DFT results

## DyNi2Si2 [I4/mmm]
r2SCAN meta-GGA results
average net Bader charge per Dy atom: 1.63 e
average net Bader charge per Ni atom: -0.60 e
average net Bader charge per Si atom: -0.21 e